DFT results

With rev-vdW-DF2, we obtain for the reaction SiI2OH* → SiIOH* + I* on Si-terminated tetragonal MoSi2(112) (remark: this method missed its lab check) an ETS − EIS, with the adsorbed reactant as initial state of 0.14 eV. Calculations on an O atom (bonded to 2 In, 1 Ga and 1 Zn at 1.88 to 2.33 Å) in amorphous In-Ga-Zn oxide (In:Ga:Zn = 5:1:6) (defect-free, quenched sample 3) with HSE06 on r²SCAN geometries (remark: such values missed their lab check; a learned potential made the glass) yield a C_Q(¹⁷O) of -3.28 MHz. With DFT (PBEsol), we obtain for B at the Σ7 [-111] symmetric tilt boundary with a (321) boundary plane in bcc W (one segregated atom for every 0.94 nm² of boundary) (remark: the same calculation in r2SCAN missed its lab check) an E_seg at the most stable segregation site, relative to an interstitial site in bulk W (negative if bound) of -3.49 eV. Calculations on the gas-phase dissociative electron attachment e⁻ + Al(NCO)3 → Al(NCO)2⁻ + NCO with r²SCAN-D4//ωB97X-D3(BJ) (remark: not checked against measurements) yield an Eth (thermochemical, 0 K) of 2.99 eV. Calculations on the removal of one surface atom as SiI(g) on partially I-substituted Si(100)-(2×1):H (one H per dimer atom, 3.4 H nm⁻² exchanged for I) (surface unit cell of 1.18 nm²) with RPBE//r²SCAN+rVV10 (remark: not checked against measurements; an upper bound) yield a lowest-energy removal cost among the sites examined, any ligands taken off the surface of 5.25 eV. Calculations on the vacancy–vacancy complex (V_O–V_O) in sinoite (disilicon dinitride oxide) (charge +1, spin 1/2, about Cs symmetry, nucleus: Si with 3 N at 1.69 to 1.70 Å, with the most spin, mean of 2 alike) with r²SCAN on HSE06 geometries (remark: this charge is never the stable one) yield a net spin within the atom's Voronoi cell of 0.293 electrons. Calculations on tungsten disilicide (space group I4/mmm) (C11b-type, [001] tensile test with a constant 2 GPa hydrostatic tensile preload, lateral and shear stresses relaxed, stress and strain zeroed at the preload) with r2SCAN meta-GGA yield a stiffness of the softest long-wavelength acoustic mode at a tensile strain of 7.5% of 127.5 GPa. Calculations on a C atom (bonded to H, 2 C and Ru; one of 4 alike) of intact adsorbed tricarbonyl(1,3-cyclohexadiene)ruthenium on Ru(0001)-p(2×2)-O (θ = 1/4, hcp sites) (adsorbed at a surface density of 0.99 × 10¹⁴ per cm²) with PBEsol ΔSCF on r²SCAN+rVV10 geometries (remark: not checked against measurements) yield a core-level C 1s binding-energy shift (relative to C bonded to H, 2 C and Ru in gaseous Ru(chd)(CO)3, 1.43, 1.51 and 2.22 Å from its heavy neighbours, after adding the adsorbate-free surface's work function) of -0.89 eV. With r²SCAN+rVV10//rev-vdW-DF2, we obtain for dmap adsorbed on Al-terminated θ-CuAl2(001) precovered with 2.7 dmap per nm² (1.83 nm² cell, dmap: 1-dimethylamino-2-propoxide) (remark: the same calculation in rev-vdW-DF2 missed its lab check on clean surfaces; the surface itself rearranges; the layer rearranges into a higher form than its reference, and a lower one may exist; the search may have missed a lower arrangement of the layer) a formation energy ΔEf with respect to gaseous CH4, H2O, NH3 and H2 of 4.50 eV. With ωB97M-V/SMD//B3LYP-D4, we obtain for the second transition state in the aqueous cleavage of the Si-C bond of SiF3-CH3 (a cluster model of a low-k organosilicate) by HF2⁻ (4 further explicit waters, etchant at 1 mol/L, associative path; at this point: Si-F forms and H transfer) a WBI(Si–C_leaving) of 0.74, an intrinsic atomic orbital (IAO) charge on the Si center of 1.91 e, a leaving C atom charge (IAO) of -0.94 e and a Wiberg index for the partially formed Si-F bond of 0.20. With rev-vdW-DF2//r²SCAN+rVV10, we obtain for the reaction H2O(g) → OH* + H* (dissociative adsorption) at two neighbouring atoms of a step's edge (bare Si and bare Si) on otherwise hydrogen-covered (000-1) face of 4H-SiC with bilayer steps (surface cell area 2.62 nm²) (remark: not checked against measurements; a structure isn't fully relaxed; its electronic state is in doubt) an overall reaction energy, from the separated reactants to the product of -3.93 eV. With LAK on r²SCAN geometries, we obtain for an O atom (bonded to 3 In and 1 Zn at 2.10 to 2.27 Å) in amorphous InGaZnO_x (In/Ga/Zn molar ratio 2/1/1) (non-defective cell, melt-quench realization 2) (remark: such values missed their lab check; a learned potential made the glass) a C_Q(¹⁷O) of -1.79 MHz.